{"formula": "PO/Pt(111)", "xc": "rev-vdW-DF2", "net QTAIM charge on the adsorbate [e]": 0.33, "work function change upon adsorption at one adsorbate per 1.29 nm² [eV]": 0.42, "wavenumber of the stiffest harmonic adsorbate mode [cm-1]": 1217}